DFT results

- rutile titanium dioxide (P4_2/mnm), Ru_Ti, charge +3, spin 1/2, about Cs symmetry, nucleus: Ru with 6 O at 1.74 to 2.13 Å, part of the defect and with the most spin: r²SCAN on HSE06 geometries (remark: not checked against measurements) ¹⁰¹Ru NQCC (eQV_zz/h) 260 MHz